DFT results

GdLiTe2 (R-3m)
functional: DFT-r2SCAN
E_f: -1.5 eV per atom

GeIrLu (Pnma)
functional: DFT-r2SCAN
E_f: -1.0 eV per atom

Hf15Si16Sr (Cm)
functional: DFT-r2SCAN
E_f: -0.8 eV per atom

Bi2GeS4 (R3m)
functional: r²SCAN+D4
E_f: -0.3 eV per atom

NdS3Sm (Pnma)
functional: DFT-HSE06
E_f: -2.3 eV per atom

AsSe4Tl3 (Pnma)
functional: r²SCAN+rVV10
E_f: -0.3 eV per atom

Sr7Ca2Mn3V2O20 (C2/m)
functional: r²SCAN+U
E_f: -2.9 eV per atom

Ag2B2S3Se (C2)
functional: DFT-r2SCAN
E_f: -0.3 eV per atom

VTcOF5·4H2O (P2_1)
functional: r²SCAN+U+rVV10
E_f: -1.7 eV per atom

BaIn (Pm-3m), non-spin-polarized
functional: DFT-r2SCAN
E_f: -0.5 eV per atom

GeS3Sc6 (C2/m)
functional: DFT-r2SCAN
E_f: -1.4 eV per atom

Al4CaS7 (Pmn2_1)
functional: DFT-r2SCAN
E_f: -1.4 eV per atom